DFT results

Formula	System	Theory	Remark	Shortest O-Ti bond length between adsorbate and surface [Å]
OH/O-terminated TiN(111), the O filling every site of the would-be next N layer	1.08 intact molecules per nm²	RPBE	an idealized termination; a bond of the surface opens	1.81